Calculated properties

Calculations on Ge substituting for Cu at the Σ5 (310)[001] symmetric tilt grain boundary in θ-CuAl2 (one solute atom per 0.91 nm²) with r2SCAN (remark: not checked against measurements) yield a segregation energy from a substitutional site in bulk CuAl2 (negative if bound) (most stable site) of -0.11 eV.